Within r2SCAN meta-GGA, cubic Ag1 La1 Pd4 (space group #216) is found to have a field gradient Vzz (La) of 0.00 ×10²¹ V/m², a field gradient Vzz (Pd) of -6.84 ×10²¹ V/m², a field gradient's asymmetry (Pd) of 0.00, a quadrupole coupling size (Pd) of 109 MHz, a highest NQR line (Pd) of 32.7 MHz and a field gradient Vzz (Ag) of 0.00 ×10²¹ V/m².